Crystal	Space group	System	Functional	Result
Au3In	Pmmn	at 6 GPa	DFT (PBEsol)	lowest zone-center optical phonon frequency (negative if imaginary) 50.92 1/cm
Al5P2As2Sb	R3m, No. 160	-	r²SCAN-L	cell volume per atom 23 Å3/atom